Simulation summary

Crystal, Space group, System, Method, Remark, Result
low-density a-InGaZnO₄ (ρ = 5.24 g/cm³), -, "O atom (bonded to 2 In and 1 Ga at 1.84 to 2.25 Å), defect-free, melt-quenched sample 2", r²SCAN with semicore states, such values missed their lab check; a learned potential made the glass, quadrupole coupling C_Q of ¹⁷O 3.98 MHz
clean α-Al₂O₃(0001), -, "Si atom (in Br3Si; bonded to 3 Br, and to 3 O and Al of the surface) of reacted SiBr4 (split into Br3Si (on Al and O) and Br (on Al)), adsorbate coverage of 0.73 per nm²", PBEsol ΔSCF on r²SCAN+rVV10 geometries, not checked against measurements; other products may be lower, core-level Si 2p3/2 binding-energy shift (relative to Si bonded to 4 Br in gaseous SiBr4) -0.97 eV
a-InGaZnO (In:Ga:Zn = 1:3:6), -, "Zn atom (with a share of the trapped electrons; neighbours O at 1.91 and 1.97 Å; nearest metal In at 2.61 Å; 3.76 Å from the defect) at interstitial H (charge -1; as a hydroxyl; nearest metals Zn at 2.4 Å, Zn at 2.4 Å, Zn at 2.6 Å, Ga at 2.7 Å and Ga at 2.8 Å)", DFT (r2SCAN), "a learned potential made the glass; metals trap two of the electrons, and in HSE06 such forms are almost never as stable as charge +1; includes a lasting rearrangement of the glass", gain of s electrons in the atom's sphere (relative to the same atom without the defect) 0.06
gaseous PF4⁺, -, "singlet, cation of: phosphorus tetrafluoride", ωB97X-D3(BJ), -, Hirshfeld charge on the P atom 0.88 e; Hirshfeld charge on each F atom 0.03 e
single gas-phase pair of neutral Zn and Hg atoms, -, "lowest electronic state found, relative to the separated-atom limit", scalar-relativistic Hartree-Fock, not checked against measurements, interaction energy (2.4 Å apart) 1.175 eV; interaction energy (2.6 Å apart) 0.711 eV; interaction energy (2.8 Å apart) 0.451 eV
the reaction Al(acac)(CH3)2* → Al(acac)(CH3)* + CH3* on Co(0001), -, acac: acetylacetonate, RPBE//rev-vdW-DF2, "no saddle, as the path falls straight to the products; the reactant is unbound in this method, so this means little", energy of the proposed path's top above the adsorbed reactant 0.12 eV
β-Si₃N₄, -, "antimony substituting for silicon, charge 0, spin 1/2, about Cs symmetry, nucleus: Si with 4 N at 1.70 to 1.73 Å, 3.23 Å from the atom with the most spin", r²SCAN on HSE06 geometries, this charge is never the stable one, net spin on the atom (in its Voronoi cell) 0.006 electrons
wurtzite AlN, P63mc, "C on N's site, charge +1, spin 1, about C1 symmetry, nucleus: N with 4 Al at 1.85 to 1.92 Å, 3.14 Å from the atom with the most spin, mean of 2 alike", hybrid DFT (HSE06), -, principal ¹⁴N hyperfine value (smallest in size) 0.31 MHz; principal ¹⁴N hyperfine value (middle in size) 0.35 MHz; principal ¹⁴N hyperfine value (largest in size) 4.95 MHz; core-polarization part of the isotropic ¹⁴N hyperfine coupling -1.41 MHz
rock-salt MgO, -, "germanium substituting for magnesium, charge state +2, free-carrier scattering neglected, defect concentration 1 × 10²⁰ cm⁻³", PBEsol (partly with r²SCAN force constants) + T-matrix and Boltzmann transport, the same calculation in r2SCAN missed its lab check on dopants that give free carriers, mean phonon-defect scattering rate from the mass change alone (2 THz) 0.51 ns⁻¹; mean phonon-defect scattering rate from the mass change alone (3 THz) 4.0 ns⁻¹; mean phonon-defect scattering rate from the mass change alone (4 THz) 28 ns⁻¹; mean phonon-defect scattering rate from the mass change alone (6 THz) 150 ns⁻¹; mean phonon-defect scattering rate from the mass change alone (8 THz) 31 ns⁻¹; mean phonon-defect scattering rate from the mass change alone (12 THz) 18 ns⁻¹
gas-phase DEA reaction TeOCl₂ + e⁻ → TeCl₂ + O⁻, -, -, B2GP-PLYP-D3(BJ)//ωB97X-D3(BJ), not checked against measurements, thermochemical threshold energy at 0 K 2.32 eV
tetragonal (P42/nmc) ZrO2 with Sb on 12.5% of the cation sites and compensating vacancies on 3.12% of the O sites, -, "stress-free, one quasi-random Zr28Sb4O62 cell", r²SCAN+rVV10, "the tetragonal cell is distorted, and is tetragonal only on average", volume per cation site 34.31 Å³
RhSi, Pnma, 0.2 at% Rh above stoichiometry, RPBE + dilute-defect thermodynamics, the same calculation in r2SCAN missed its lab check on diffusion in compounds; a lower path may exist, "effective activation energy at 300 °C of diffusion by the Rh vacancy, formation plus migration (along a) 5.84 eV; effective activation energy at 300 °C of diffusion by the Rh antisite-vacancy pair, formation plus migration (along a) 1.40 eV; effective activation energy at 300 °C of diffusion by the Si antisite-vacancy pair, formation plus migration (along a) 11.24 eV; effective activation energy at 300 °C of diffusion by the divacancy, formation plus migration (along a) 4.51 eV; effective activation energy at 300 °C of diffusion by the Rh interstitial, formation plus migration (along a) 3.32 eV; effective activation energy at 300 °C of diffusion by the Si interstitial, formation plus migration (along a) 5.56 eV"